First-principles data

Crystal	Space group	System	Functional	Remark	Result
tetragonal Ir-Ni compound Ir5Ni4	#139	-	SevenNet-l3i5 (machine-learned potential)	-	G_VRH 104.1 GPa; Hill-averaged Young's modulus 274.0 GPa; elastic constant C11 410.3 GPa; elastic constant C12 130.6 GPa; elastic constant C13 205.8 GPa; elastic constant C33 329.1 GPa
tetragonal Ta-V-Pd compound Ta5VPd2	#115	-	MACE-MPA-0 (machine-learned potential)	-	atomic volume 16.6 Å³/atom
tetragonal plutonium rhodium silicide (PuRh2Si2)	#139	(100) in-plane biaxial strain of +1%	DFT (PBEsol)	not the ground state	magnetic moment per atom 1.06 μB/atom
orthorhombic Co-Pd compound Co7Pd	#44	-	r2SCAN meta-GGA	-	atomic volume 11.3 Å³/atom